| formula | space group | method | result |
|---|---|---|---|
| hexagonal Re4Zr9P | P63/mmc, hexagonal | r2SCAN meta-GGA | density of states at the Fermi level 0.92 per eV per atom |
| rhombohedral AcKTe2 | R-3m, rhombohedral | r2SCAN+rVV10 | formation enthalpy -1.8 eV atom⁻¹ |